DFT results

Compound & Space group & Method & Result \\
\hline
monoclinic Rb$_3$GeTe$_3$ & C2/c & r²SCAN+rVV10 & calculated minimum direct band gap 1.51 eV \\
orthorhombic SbAsSe$_3$ & Pnma & HSE06+D3 & calculated minimum direct band gap 0.97 eV; calculated band-gap energy (incl. SOC) 0.89 eV; theoretical density 5.95 g/cm^3; energy relative to competing phases 19 meV per atom \\